Calculated properties

Sn3(PO4)F3 (R3), holes by HSE06+SOC → highest power factor over relaxation time (300 K) 21 ×10¹⁰ W/(m K² s), highest power factor over relaxation time (600 K) 32 ×10¹⁰ W/(m K² s), highest power factor over relaxation time (900 K) 36 ×10¹⁰ W/(m K² s)
BeSO4 (I-4), hole carriers by r2SCAN+SOC (remark: The holes are so heavy that they may hop rather than move in bands, which the calculation assumes) → highest power factor over relaxation time (300 K) 19 ×10¹⁰ W/(m K² s), highest power factor over relaxation time (600 K) 17 ×10¹⁰ W/(m K² s), highest power factor over relaxation time (900 K) 16 ×10¹⁰ W/(m K² s)
C10H8CdN2O4S (P-42_1m), hole carriers by r2SCAN+SOC → highest power factor over relaxation time (300 K) 8.0 ×10¹⁰ W/(m K² s), highest power factor over relaxation time (600 K) 11 ×10¹⁰ W/(m K² s), highest power factor over relaxation time (900 K) 12 ×10¹⁰ W/(m K² s)
Na3MoO3F3 (R3), hole carriers by HSE06+SOC (remark: The holes are so heavy that they may hop rather than move in bands, which the calculation assumes) → highest power factor over relaxation time (300 K) 8.5 ×10¹⁰ W/(m K² s), highest power factor over relaxation time (600 K) 6.7 ×10¹⁰ W/(m K² s), highest power factor over relaxation time (900 K) 5.4 ×10¹⁰ W/(m K² s)
Ca4AsPO (I4mm), holes by r2SCAN+SOC → highest power factor over relaxation time (with a coefficient of at least 100 microvolt per K, 300 K) 6.8 ×10¹⁰ W/(m K² s)
SnTe2S6 (C2/m), electrons as charge carriers by HSE06+SOC → highest power factor over relaxation time (with a coefficient of at least 100 microvolt per K, 300 K) 3.7 ×10¹⁰ W/(m K² s), highest power factor over relaxation time (with a coefficient of at least 100 microvolt per K, 600 K) 17 ×10¹⁰ W/(m K² s)
KInBr3 (P-3), electrons as charge carriers by r2SCAN+SOC → highest power factor over relaxation time (300 K) 3.9 ×10¹⁰ W/(m K² s), highest power factor over relaxation time (600 K) 8.0 ×10¹⁰ W/(m K² s), highest power factor over relaxation time (900 K) 9.3 ×10¹⁰ W/(m K² s)
YS2 (C2/m), electrons as charge carriers by HSE06+SOC → highest power factor over relaxation time (300 K) 8.4 ×10¹⁰ W/(m K² s), highest power factor over relaxation time (600 K) 32 ×10¹⁰ W/(m K² s), highest power factor over relaxation time (900 K) 57 ×10¹⁰ W/(m K² s)